Calculated properties

Within r2SCAN+rVV10, an Ag-for-Cu substitution in Ti2FePt2CuAl2 (P-4m2, No. 115) (1 in every 4 substituted) is found to have a density of states within about 0.4 eV of the Fermi level of 0.473 states/eV per atom, a spin polarisation near the Fermi level of 9.71 %, a net spin moment of the cell of 7.056 μB and a largest spin moment on one atom of 2.141 μB.
A C-for-N substitution (site 2 of 7) in YSc5AlN7 (Cm, No. 8) (1 in every 14 substituted) was studied in SCAN+rVV10, where its net spin moment of the cell equals 1 μB and its largest spin moment on one atom equals 0.301 μB.